DFT results

YScIn2N4 (space group P2/m), +1% uniaxial strain along [100], other dimensions held | GGA-PBEsol | energy relative to the unstrained cell 0.976 meV/atom | uniaxial stress, positive in tension 3.017 GPa
tantalum tungsten molybdenum selenide (TaWMo2Se8) (space group Cm), under uniaxial strain of +1.5% in the [010] direction | PBE+D3(BJ) | calculated band gap 0.00 eV
cobalt iron silicide (Co3FeSi4) (space group R3) | DFT-LDA (remark: doubtful: it includes the strain energy of another functional's geometry) | energy of formation -0.73 eV/atom
VW2SiGe5 (space group Cm) | PET-MAD-S 1.6 (machine-learned potential) | energy of formation 0.00 eV/atom